1. monoclinic Ti$_{24}$Ta$_{2}$O$_{53}$ (C2, #5), Vac$_{\mathrm{O}}^{0}$, under oxygen-rich conditions: r2SCAN+U E$_{form}$ 0.66 eV
2. hexagonal ErZnIn (P6$_{3}$mc, #186), Vac$_{\mathrm{Zn}}^{0}$, under zinc-rich conditions: r²SCAN E$_{form}$ 1.88 eV
3. orthorhombic FeNi$_{2}$Pd$_{3}$ (Cmmm, #65), Vac$_{\mathrm{Fe}}^{0}$, under iron-rich conditions: r²SCAN E$_{form}$ 1.40 eV
4. Te2Se (P63mc), neutral Te vacancy, Te-rich: r2SCAN+rVV10 E$_{form}$ 0.82 eV
5. Sc3Hf2N5 (R-3m), neutral N vacancy, N-rich: r²SCAN E$_{form}$ 4.39 eV
6. monoclinic Li$_{3}$Ag$_{9}$Te$_{2}$ (P2$_{1}$/m, #11), Vac$_{\mathrm{Li}}^{0}$, under lithium-rich conditions: r²SCAN (remark: relaxed again into space group P4/nmm) E$_{form}$ 1.35 eV
7. cubic ZnGa$_{26}$N$_{27}$ (F$\bar{4}$3m, #216), Vac$_{\mathrm{N}}^{0}$, under nitrogen-rich conditions: r²SCAN E$_{form}$ 1.02 eV
8. monoclinic KMg$_{2}$V$_{4}$Si$_{8}$O$_{24}$ (P2/m, #10), Va$_{\mathrm{O}}^{0}$, under oxygen-rich conditions: r²SCAN E$_{form}$ 5.54 eV
9. triclinic Ni$_{3}$Nb$_{7}$O$_{20}$ (P$\bar{1}$, #2), Vac$_{\mathrm{O}}^{0}$, under oxygen-rich conditions: r²SCAN E$_{form}$ 4.17 eV
10. monoclinic Lu$_{4}$MgAl$_{6}$O$_{16}$ (C2/m, #12), Vac$_{\mathrm{O}}^{0}$, under oxygen-rich conditions: r²SCAN E$_{form}$ 6.67 eV
11. hexagonal Ca$_{2}$PtZn$_{2}$As$_{3}$ (P6$_{3}$/mmc, #194), Vac$_{\mathrm{Ca}}^{0}$, under calcium-rich conditions: r²SCAN E$_{form}$ 4.29 eV
12. monoclinic EuCOB (Cm, #8), Vac$_{\mathrm{B}}^{0}$, under boron-rich conditions: r²SCAN E$_{form}$ 8.78 eV
13. rhombohedral NiSc$_{2}$TiO$_{6}$ (R3, #146), Vac$_{\mathrm{O}}^{0}$, under oxygen-rich conditions: r2SCAN+U E$_{form}$ 6.31 eV
14. Li8Zr7N12 (C2/m), neutral N vacancy, N-rich: r²SCAN E$_{form}$ 3.52 eV
15. hexagonal HoIrPb (P$\bar{6}$2m, #189), Vac$_{\mathrm{Ho}}^{0}$, under holmium-rich conditions: r²SCAN E$_{form}$ 3.93 eV
16. rhombohedral InTi$_{4}$N$_{5}$ (R$\bar{3}$m, #166), Vac$_{\mathrm{In}}^{0}$, under indium-rich conditions: r²SCAN E$_{form}$ -2.18 eV
17. monoclinic Si$_{7}$C$_{7}$H$_{9}$ (Cm, #8), Vac$_{\mathrm{Si}}^{0}$, under silicon-rich conditions: r²SCAN E$_{form}$ 0.22 eV
18. monoclinic FeGa$_{7}$(BAs$_{4}$O$_{16}$)(AsO$_{4}$)$_{5}$ (C2, #5), Vac$_{\mathrm{O}}^{0}$, under oxygen-rich conditions: r2SCAN+U E$_{form}$ 2.39 eV
19. Al2GeTe (I-42d), neutral Al vacancy, Al-rich: r2SCAN+rVV10 E$_{form}$ 2.44 eV
20. Mn2Si2O5(TeO3) (Cm), neutral O vacancy, O-rich: r2SCAN+U E$_{form}$ 3.54 eV
21. tetragonal ReAlSi (P4/nmm, #129), Vac$_{\mathrm{Al}}^{0}$, under aluminum-rich conditions: r²SCAN E$_{form}$ 2.46 eV
22. Ni4Cu4GaAl7 (P4/mmm), neutral Cu vacancy, Cu-rich: r²SCAN E$_{form}$ 0.12 eV
23. orthorhombic Na$_{2}$Tl$_{5}$Ag$_{3}$Mg$_{2}$Hg$_{2}$S$_{14}$ (C222, #21), Vac$_{\mathrm{Ag}}^{0}$, under silver-rich conditions: r²SCAN E$_{form}$ 1.50 eV
24. tetragonal AgInSi$_{2}$As$_{4}$ (I$\bar{4}$, #82), Vac$_{\mathrm{Ag}}^{0}$, under silver-rich conditions: r2SCAN+rVV10 E$_{form}$ 0.50 eV